First-principles data

PBE+D3(BJ) predicts that Pt2Re2S7Se [P3m1] has a density of states within about 0.4 eV of the Fermi level of 0.706 states/eV per atom, a spin polarisation near the Fermi level of 5.02 % and a largest spin moment on one atom of 0.289 μB.
GGA-PBEsol gives Na2Zn2CSe [P4mm] (-1.2% uniaxial strain along [001]) a volume of 17 Å³ per atom.